DFT results

Ga5PAsSb3 (R3m), -0.8% biaxial strain in the (10-10) plane by r2SCAN meta-GGA -> V/N 25.6 Å^3/atom
monoclinic K2GaBiO4 (P2/m) by DFT-LDA -> V/N 14.2 Å^3/atom
Li2BF5 (I41/amd) by PET-MAD-S 1.6 (machine-learned potential) -> V/N 9.9 Å^3/atom
tetragonal CuAgMnSiTe4 (I-4) by r2SCAN meta-GGA -> V/N 28.9 Å^3/atom